Simulation summary

Task: estimate the DFT-PBE result for Ag2Se7S11 (P1).
Answer: cell volume per atom 33.3 Å^3/atom